First-principles data

When Nd3FeGaS7 in P63 is calculated with r2SCAN meta-GGA, the percent change of axes for 1 percent of volume (a) is 0.30 and the percent change of axes for 1 percent of volume (c) is 0.40.

When filled Re3B-type V3PN is calculated with r2SCAN meta-GGA, the percent change of axes for 1 percent of volume (a) is 0.32, the percent change of axes for 1 percent of volume (b) is 0.47 and the percent change of axes for 1 percent of volume (c) is 0.21.

We ran r2SCAN meta-GGA on orthorhombic Cu2BaO3 in Cmmm and found that its percent change of axes for 1 percent of volume (a) is 0.20, its percent change of axes for 1 percent of volume (b) is 0.11 and its percent change of axes for 1 percent of volume (c) is 0.69.

We ran r2SCAN meta-GGA on Cd2GeSiP4 in I-4 and found that its percent change of axes for 1 percent of volume (a) is 0.32 and its percent change of axes for 1 percent of volume (c) is 0.37.

We ran r2SCAN meta-GGA on hexagonal Sn6SiO8 in P6_3mc and found that its percent change of axes for 1 percent of volume (a) is 0.34 and its percent change of axes for 1 percent of volume (c) is 0.31.

When alpha-bismuth(III) telluride is calculated with r2SCAN+rVV10, the percent change of axes for 1 percent of volume (a) is 0.17 and the percent change of axes for 1 percent of volume (c) is 0.65.

We ran r2SCAN meta-GGA on Zr3Cu4Ge2 in P-62m and found that its percent change of axes for 1 percent of volume (a) is 0.36 and its percent change of axes for 1 percent of volume (c) is 0.28.

When monoclinic V3Se4 in C2/m is calculated with r2SCAN meta-GGA, the percent change of axes for 1 percent of volume (a) is 0.32, the percent change of axes for 1 percent of volume (b) is 0.39 and the percent change of axes for 1 percent of volume (c) is 0.34.

When β-SnS in Cmcm is calculated with r2SCAN+rVV10, the percent change of axes for 1 percent of volume (a) is 0.19, the percent change of axes for 1 percent of volume (b) is 0.59 and the percent change of axes for 1 percent of volume (c) is 0.23.

We ran r2SCAN meta-GGA on monoclinic NaZn(CO3)(OH) in Pc and found that its percent change of axes for 1 percent of volume (a) is 0.35, its percent change of axes for 1 percent of volume (b) is 0.35 and its percent change of axes for 1 percent of volume (c) is 0.29.

We ran r2SCAN meta-GGA on tetragonal Fe6GeSi in P4/mmm and found that its percent change of axes for 1 percent of volume (a) is 0.33 and its percent change of axes for 1 percent of volume (c) is 0.34.

When tetragonal Sn2Ba3O7 in I4/mmm is calculated with r2SCAN meta-GGA, the percent change of axes for 1 percent of volume (a) is 0.33 and the percent change of axes for 1 percent of volume (c) is 0.34.